rev-vdW-DF2 gives Ga(iPr)3 adsorbed on bare Cu(111) (coverage 0.67 per nm², intact) (remark: at best metastable, as a reacted form is lower in r2SCAN+rVV10) a shortest bond from adsorbate Ga to surface Cu of 2.84 Å.